DFT results

amorphous HfO2 with 6.7 OH per nm², F atom (in C5HF6O2; bonded to C; one of 6 alike) of reacted hexafluoroacetylacetone (enol) (split into C5HF6O2 (on Hf) and H (on O)), coverage 0.84 per nm² by HSE06 ΔSCF on r²SCAN+rVV10 geometries (remark: not checked against measurements; one small patch, and a learned potential made the glass; other products may be lower) → core-level F 1s binding-energy shift (relative to F bonded to C in gaseous Hhfac, 1.34 Å from its heavy neighbour) -1.85 eV
F-terminated amorphous Al₂O₃ (7.2 F nm⁻²), F atom (bonded to Mo, and to Al of the surface) of intact adsorbed MoF6, adsorption density 0.90 nm⁻² by HSE06 ΔSCF on r²SCAN+rVV10 geometries (remark: not checked against measurements; one small patch, and a learned potential made the glass; the surface is metastable, as it has a lower form; at best metastable, as a reacted form is lower; less sure, as electrons probably drifted into a level that the hole pulls down) → core-level F 1s binding-energy shift (relative to F bonded to Mo in gaseous MoF6) 0.70 eV
α-quartz SiO2 in P3221, interstitial F next to interstitial H, charge 0, atom: F with 1 Si at 1.62 Å, part of the defect by r²SCAN ΔSCF (remark: such values missed their lab check, which had only other elements) → core-level F 1s binding-energy shift (relative to F on O's site at charge +1) -4.74 eV, initial-state part of the F 1s shift (relative to F on O's site at charge +1) -4.84 eV, final-state (screening) part of the F 1s shift (relative to F on O's site at charge +1) 0.10 eV